- WRh3 (Pmmn): HISS density of states within about 0.2 eV of the Fermi level 0.559 states/eV per atom